Simulation summary

clean Mo(110), band of the antisymmetric deformation of CH3 bonded to N (the lower in wavenumber of 2 such; 2 modes per cell) at the reacting site before the step NMe2* → MeN=CH2* + H* (earlier: NMe2 is adsorbed alone), supercell cross-section 1.1 nm² by rev-vdW-DF2 (remark: not checked against measurements) => per-cell infrared absorption intensity for light polarized normal to the surface 0.0 km/mol
3C-SiC(001)-2×1:H, reaction Al(CH3)3(g) + H* → Al(CH3)2* + CH4(g) (exchange with a surface group; the two bonds swap partners) at a surface Si atom, periodic surface cell, 1.52 nm² by rev-vdW-DF2//r²SCAN+rVV10 (remark: not checked against measurements) => transition-state energy relative to the adsorbed state 1.28 eV, transition-state energy relative to the separated reactants 0.82 eV, reverse barrier from the adsorbed products 1.55 eV, E<sub>a</sub>,overall incl. desorption (largest energy increase from any state to a later one) 1.28 eV
Al(CH<sub>3</sub>CH(CH<sub>2</sub>)CH<sub>3</sub>)F<sub>2</sub>* on Al/Ru-terminated RuAl(110) by RPBE//rev-vdW-DF2 (remark: the same calculation in rev-vdW-DF2 missed its lab check on binding energies) => ΔG<sub>ads</sub> (harmonic approximation, 200 °C, 10 Pa) 0.69 eV, ΔG<sub>ads</sub> (harmonic approximation, 300 °C, 10 Pa) 0.97 eV, ΔG<sub>ads</sub> (harmonic approximation, 400 °C, 10 Pa) 1.24 eV
single Ni atom adsorbed on Rh(111) at a biaxial strain of −1.5% by transition-state theory on PBEsol (remark: not checked against measurements; functionals disagree on its spin; only a scale, as the barrier is under 3 kT) => jump rate per path along the easiest diffusion direction at 400 °C 1.8e+11 s⁻¹
p(2×2)-reconstructed clean Si(100) with buckled dimers, one impact of a neutral 50 eV Xe atom, incidence along the surface normal, impact parameter 1.79 Å with respect to first-layer Si and 0.84 Å with respect to Si at 1.4 Å depth, surface temperature 0 K, depth counted downward from the top host atom by r²SCAN molecular dynamics (remark: one trajectory, not a mean) => shortest projectile–atom distance in the 48.9 fs snapshot 1.98 Å, shortest projectile–atom distance in the 175 fs snapshot 2.83 Å, shortest projectile–atom distance in the 457 fs snapshot 3.01 Å, shortest projectile–atom distance in the 751 fs snapshot 3.44 Å, shortest projectile–atom distance in the 1045 fs snapshot 3.66 Å
bare, unpassivated (110) InP, surface In atom (bonded to 3 P, and to S of the adsorbate; 0.2 Å below the adsorbate-free surface's top heavy atom) beside the adsorbed product of the step H2S → SH* + H* (H2S dissociates at a bond to H), at a coverage of 0.68/nm² by r²SCAN ΔSCF on r²SCAN+rVV10 geometries (remark: its lab check passed, but had no case like this; its calibration, in a metal, may not carry over; the product may have lower forms) => BE(In 3d5/2) relative to E<sub>vac</sub> of the surface prior to adsorption (single-line experimental calibration) 449.07 eV
Mn substituting for Cu at the coincidence interface of Al-terminated θ-CuAl2(001) with Ti(0001), solute on the most compressed Cu site, 1 solute per 1.08 nm², 3:15 surface-cell match, 15° rotation, Ti strained 0.1% and -3.6% by DFT-r2SCAN (remark: not checked against measurements; an idealized interface, with no sites tried inside the Ti; the partner has distorted; the host has moments that may be an artifact; the interface was relaxed in a higher electronic state) => ΔE<sub>seg</sub> from a substitutional site in bulk CuAl<sub>2</sub> (negative = attractive) -0.13 eV
Cl-modified Cu(111) (9.1 Cl nm⁻² added to the bare surface), recoil ejection of CuCl from the surface, outward kick normal to the surface on all of CuCl including shared ligands, 9 Cu-Cu, 2 Cu-Cl, 2 Cl-Cu bonds to the surface, Cu 1.60 Å below the highest atom, A = 0.66 nm², T = 0 K by DFT-r2SCAN => mean length of its Cu–Cu bonds with the surface prior to the kick 2.60 Å, mean length of its Cu-Cl bonds to the surface before the kick 2.50 Å, mean length of its Cl-Cu bonds to the surface before the kick 2.32 Å, Cu-Cl interatomic distance within the group, before the kick 2.49 Å, summed Bader atomic charges of the moiety before the momentum kick -0.12 e, q(Cu) of the kicked atom (Bader partitioning, before recoil) 0.36 e
reaction Ir(EtCp)(chd)* → Ir(EtCp)* + chd* on Ir(211) precovered with 5.5 H per nm², 1.82 nm² cell, chd: 1,3-cyclohexadiene by r²SCAN+rVV10//rev-vdW-DF2 (remark: the same calculation in rev-vdW-DF2 missed its lab check on clean surfaces' barriers; DFT didn't follow the whole path; the saddle is mainly another motion than the bond's breaking) => E<sub>a</sub>,app (from the gas-phase reactant) -2.70 eV
β-Si3N4(0001) with 6.0 NH2 and 6.0 NH per nm², reaction N-Si(SiCl3)Cl2* + NH2 → N-Si(SiCl3)Cl(NH2)* + Cl (ligand's substitution by a radical; following N-H* + Si2Cl6 → N-Si(SiCl3)Cl2* + HCl; the grafted Si is bonded to one NH of the surface; SiCl3 = trichlorosilyl), 1.50 nm² cell by HSE06-D3(BJ)//r²SCAN+rVV10 => lowest unoccupied eigenvalue of the final-state slab (E<sub>vac</sub> = 0, any gas-phase product removed) -1.16 eV
O_i point defect near the interface of a-HfO<sub>2</sub> on a-Al<sub>2</sub>O<sub>3</sub>, 1.7 Å deep in the a-Al<sub>2</sub>O<sub>3</sub> layer measured from interface 1, with bonds to 2 Al and 1 Hf when charged +2, and to 3 Al when charged -2 by DFT-r2SCAN (remark: one site in one model; a metastable level in HSE06; its depth differs with its charge; the same calculation in HSE06 missed its lab check) => thermodynamic transition level ε(0/-1) relative to the valence band maximum of amorphous HfO<sub>2</sub> 1.40 eV
reactant complex of the gas-phase protolysis SiH2(N(CH3)2)(OH) + H2O → SiH(N(CH3)2)(OH)2 + H2, multiplicity = 1 by ωB97X-D3(BJ) => entropy difference ΔS vs. free reactants (298 K, 1 bar) -140.7 J/(mol K), Hirshfeld partial charge summed over the first reactant's atoms 0.00 e
P_Se in free-standing monolayer 2H-WSe<sub>2</sub> under 2% biaxial tensile strain by dielectric-dependent range-separated hybrid r²SCAN => favored charge state with the Fermi energy at the gap centre -1 e, q<sub>max</sub> (stable charge states) 0.00 e, minimum stable defect charge q<sub>min</sub> -1 e
reaction Ni(iPr-dad)2* → Ni(iPr-dad)* + iPr-dad* on Ni/Si-terminated NiSi(111) precovered with 7.8 Ni per nm², 1.54 nm² cell, iPr-dad: 1,4-diisopropyl-1,4-diazabutadiene by RPBE//rev-vdW-DF2 (remark: the clean surface's value is doubtful; DFT didn't follow the whole path; it binds differently on the clean surface) => E<sub>TS</sub>(covered) − E<sub>TS</sub>(clean), both relative to the gas phase -0.17 eV
H<sub>2</sub>(ads) on (Al,Ir)-terminated IrAl(110) with CH<sub>3</sub>(ads) already present at 8.8 nm⁻², cell cross-section 1.02 nm^2 by RPBE//rev-vdW-DF2 (remark: the same calculation in rev-vdW-DF2 missed its lab check on clean surfaces) => E<sub>ads</sub> (negative if bound) 0.01 eV
(101)-oriented alpha-cristobalite SiO<sub>2</sub> with 4.9 Q3 Si-OH surface sites per nm², band of the Si-O stretch of OH bonded to Si (mixed with the bend of OH bonded to Si; motion of the slab's own bonds; 5 modes per cell) at the reacting site before the step O-H* + HfCp(NMe2)3 → O-Hf(NMe2)3* + CpH, supercell cross-section 1.6 nm² by r²SCAN+rVV10 (remark: such values missed their lab check in r2SCAN+rVV10) => harmonic wavenumber of the lowest mode in the band 891 cm-1, position of the band's highest-lying mode in the harmonic approximation 957 cm-1
a-GaZnO (Ga:Zn = 1:2), Zn atom (bonded to 5 O; 3.04 Å from the defect) at an O vacancy (charge +2; the missing O was bonded to 2 Ga and 1 Zn; nearest metals Zn at 2.8 Å, Ga at 2.9 Å, Ga at 3.0 Å, Zn at 3.0 Å and Ga at 3.3 Å) by DFT-r2SCAN (remark: not checked against measurements; a learned potential made the glass; includes a lasting rearrangement of the glass; without the cell's charged background, about 0.2 eV higher per unit of positive charge; with the core hole its sign may differ) => Zn 1s binding energy shift without final-state effects, relative to the Zn average in the defect-free film -0.03 eV, initial-state Zn 1s core-level shift (CLS) from the same atom's binding energy in the pristine structure 0.44 eV
a-InGaZnO<sub>4</sub> surface at a coverage of 6.9 OH/nm², loss peak (mostly the umbrella of CH3 bonded to C) in the infrared difference spectrum (after less before, reacting groups only, field normal to the surface, 20 cm-1 line width) of the step O-H* + O-ZnEt* → (O)2Zn* + C2H6 (earlier: ZnEt2 binds at O-H and loses Et as C2H6), supercell cross-section 1.2 nm² by r²SCAN+rVV10 (remark: such values missed their lab check in r2SCAN+rVV10; one small patch, and a learned potential made the glass; the product may have lower forms) => band position (harmonic approximation) 1393 cm-1
a-InZnO (In:Zn = 2:1), O atom (bonded to 3 In; to 4 In without the defect; 2.44 Å from the defect) at interstitial H (charge -1; as a hydroxyl; nearest metals In at 2.4 Å, In at 2.5 Å, In at 2.6 Å, Zn at 2.6 Å and In at 2.9 Å) by DFT-r2SCAN (remark: not checked against measurements; a learned potential made the glass; the structure isn't a minimum in HSE06; it may ionize in a larger cell; metals trap two of the electrons, and in HSE06 such forms are almost never as stable as charge +1; includes a lasting rearrangement of the glass; without the cell's charged background, about 0.2 eV higher per unit of positive charge; with the core hole its sign may differ) => O 1s binding energy shift without final-state effects, relative to the O average in the defect-free film 0.13 eV, initial-state O 1s core-level shift (CLS) from the same atom's binding energy in the pristine structure -0.29 eV
monoclinic HfO2 [P21/c], Ta on Hf's site next to interstitial H, charge +1, spin 1/2, about C1 symmetry, nucleus: O with 1 Ta at 2.15 Å and 3 Hf at 2.16 to 2.25 Å, 2.15 Å from the atom with the most spin by DFT-HSE06 (remark: this charge is never the stable one) => isotropic hyperfine parameter a for ¹⁷O -1.06 MHz, ¹⁷O dipolar hyperfine coupling T (A∥ = a<sub>iso</sub> + 2T) -3.22 MHz, ¹⁷O NQCC 0.96 MHz, η<sub>Q</sub> 0.58, site spin magnetisation (Voronoi-cell integration) 0.028 electrons, p-orbital spin population in the atom's PAW sphere 0.005 electrons
baddeleyite (ZrO<sub>2</sub>), Al-Ga pair (Al<sub>Zr</sub>–Ga<sub>Zr</sub>), charge -1, spin 1/2, about C1 symmetry, nucleus: O with 1 Ga at 1.91 Å and 2 Zr at 2.13 to 2.19 Å, 2.56 Å from the atom with the most spin by PBEsol on HSE06 geometries (remark: this charge is never the stable one) => isotropic hyperfine parameter a for ¹⁷O -13.5 MHz, ¹⁷O dipolar hyperfine coupling T (A∥ = a<sub>iso</sub> + 2T) -20.3 MHz, ¹⁷O NQCC -3.44 MHz, site spin magnetisation (Voronoi-cell integration) 0.128 electrons
B-Ta2O5 [C2/c], Co on Ta's site by r²SCAN with HSE06 band edges (remark: less sure for a partly filled d or f shell; a charge may not be stable; the host's gap is unsure; this method missed its lab check) => acceptor level (-1/0) above E<sub>v</sub> 1.47 eV, acceptor level (-1/0) below E<sub>c</sub> 3.27 eV, double acceptor level (-2/-1) above E<sub>v</sub> 1.67 eV, double acceptor level (-2/-1) below E<sub>c</sub> 3.07 eV
a-GaZnO (Ga:Zn = 2:1), H atom (neighbours Zn at 1.75 Å (which has 3 O), Ga at 1.76 Å (3 O); nearest O at 2.45 and 2.50 Å) at an O vacancy with one H 3.0 Å away (charge -1; as H on metal; the missing O was bonded to 2 Ga and 2 Zn; the metals nearest to the vacant site are Ga at 1.1 Å, Ga at 1.7 Å, Zn at 2.5 Å, Ga at 3.2 Å and Zn at 3.4 Å) by LAK on r²SCAN geometries (remark: such values missed their lab check, which had only other elements; a learned potential made the glass; metals trap two of the electrons; includes a lasting rearrangement of the glass) => ²H quadrupole coupling C_Q (eQV_zz/h) 0.051 MHz, asymmetry parameter η of the electric field gradient tensor 0.58
sublimation Ga2(C7H16NO2)2(Me)4(s) → Ga2(C7H16NO2)2(Me)4(g) (C7H16NO2 has SMILES COCCNCC(C)(C)[O-]), molecular crystal, space group P-1, Z = 2 in the primitive cell, hypothetical structure based on the Al analogue by r²SCAN+rVV10//rev-vdW-DF2 (remark: the same calculation in rev-vdW-DF2 missed its lab check on differences between like compounds) => ΔE<sub>sub</sub> (static, no vibrations) 155.2 kJ/mol, enthalpy of sublimation at 298 K, estimated as the static sublimation energy minus 2RT 150.3 kJ/mol
ordered Mg<sub>0.75</sub>Cd<sub>0.25</sub>Te [P-43m], P replacing Te, ordered alloy by r²SCAN+rVV10 => shortest P–Mg separation, defect charge +1 2.49 Å, P off-site displacement, q = +1 1.00 Å, shortest P–Cd separation, defect charge 0 2.54 Å, P off-site displacement, q = 0 0.12 Å
an extra B atom in amorphous TiB2, relaxed from the largest voids, mean over sites by RPBE on r²SCAN geometries (remark: not checked against measurements; a learned potential made the glass; the glass settled further at some sites) => solution energy relative to bulk B -0.27 eV
monoclinic Ga<sub>2</sub>O<sub>3</sub>, Ti-Zn pair (Ti<sub>Ga</sub>–Zn<sub>Ga</sub>), charge +1, spin 1/2, on the Ga site with 4 O at a mean 1.84 Å and the Ga site with 6 O at a mean 2.00 Å, about C1 symmetry, nucleus: Ga with 4 O at 1.83 to 1.87 Å, 3.29 Å from the atom with the most spin by PBEsol on HSE06 geometries (remark: the isotropic part lacks core polarization) => ⁶⁹Ga isotropic hyperfine coupling -28.5 MHz, b(⁶⁹Ga) (axial hf term, A∥ = a + 2b) 0.78 MHz
hydroxylated (0001) surface of α-Al<sub>2</sub>O<sub>3</sub> with a bridging OH density of 15.3 nm⁻², Co atom (in a molecule with no bond to the surface; bonded to 5 C and Co; one of 2 alike) of intact adsorbed dicobalt hexacarbonyl tert-butylacetylene, at a coverage of 0.73/nm² by r²SCAN on r²SCAN+rVV10 geometries => net Bader charge of the cobalt atom in the ground state 0.54 e, Bader charge on Co in the core-hole state, including the charge of the hole 0.39 e, number of electrons gained by the adsorbate on core-hole formation from Bader analysis, which overestimates the charge transfer 0.06, range (max − min) of Co 2p3/2 shifts over like atoms in the initial-state approximation 0.06 eV
an N dangling bond (backed by three Ga) with added Cl near the interface of Si3N4 on the polar faces of Al0.25Ga0.75N, 1.0 Å into the Al0.25Ga0.75N from interface 2, the N face, (000-1), of Al0.25Ga0.75N against Si3N4 by HISS (remark: one site in one model; a metastable level in HSE06; a lower structure may be missing; the passivant also bonds to other atoms; the passivant doesn't stay bonded at the defect; the defect moves or rebonds away from this site; the same calculation in HSE06 missed its lab check) => E<sub>t</sub> − E<sub>v</sub> (0/-1), Al<sub>0.25</sub>Ga<sub>0.75</sub>N 2.72 eV
the gas-phase ligand exchange SiH2(CH3)(N(CH3)2) + SiH4 → SiH3N(CH3)2 + SiH3CH3 by transition-state theory with Eckart tunneling on r²SCAN-D4//ωB97X-D3(BJ) (remark: not checked against measurements) => log₁₀[k<sub>∞</sub>(100 °C)/(cm³ molec⁻¹ s⁻¹)] -49.3, log₁₀[k<sub>∞</sub>(200 °C)/(cm³ molec⁻¹ s⁻¹)] -41.9, log₁₀[k<sub>∞</sub>(300 °C)/(cm³ molec⁻¹ s⁻¹)] -37.0, log₁₀[k<sub>∞</sub>(400 °C)/(cm³ molec⁻¹ s⁻¹)] -33.6
N<sub>2</sub>H<sub>4</sub>* → NH<sub>2</sub>NH* + H* on Cp-precovered Ru(10-15) (1.8 Cp/nm²), cell cross-section 1.69 nm^2 by optB88-vdW//rev-vdW-DF2 (remark: the same calculation in rev-vdW-DF2 missed its lab check on clean surfaces' barriers) => forward barrier E<sub>a</sub>,fwd, referenced to the adsorbed reactant 0.64 eV, activation energy of the reverse reaction from the separately adsorbed products 1.21 eV
onefold-coordinated O atom bonded to a single Si near the interface of amorphous SiO<sub>2</sub> on monolayer MoS<sub>2</sub>, within non-crystalline SiO<sub>2</sub>, 3.4 Å from interface no. 2 by r²SCAN+rVV10 (remark: one site in one model; shallow levels aren't counted) => charge state of lowest formation energy for E<sub>F</sub> at the MoS<sub>2</sub> monolayer VBM 0.00 e, charge state with the lowest formation energy for E<sub>F</sub> at the CBM of ML MoS<sub>2</sub> -1 e